crystal & space group & case & lab value & functional & calculated E_g [eV] \\
\hline
rock-salt lead telluride & - & - & band gap = 0.31 eV (direct) & HSE06 hybrid DFT & 1.05 \\
TaNbO5 & P21/m & - & - & r2SCAN+D3(BJ)-ATM & 2.67 \\
BiSc2N3 & Immm & - & - & GLLB-SC & 1.43 \\
molybdenum mononitride & - & thin film exposing the (11-20) face, around 7 angstroms thick, outermost molybdenum swapped out for niobium & - & r2SCAN meta-GGA & 0.00 \\